Simulation summary

2H-MoS₂, vacancy–P complex (V_{Mo}–P_{S}), 2H polytype, at the measured lattice, charge -3, atom: Mo with 5 S at 2.36 to 2.42 Å and 1 P at 2.47 Å, 2.5 Å from the defect
functional: HSE06 ΔSCF on r2SCAN geometries
remark: such values missed their lab check, which had only other elements; an unsure alignment
core-level Mo 3d binding-energy shift (relative to the perfect crystal): -1.99 eV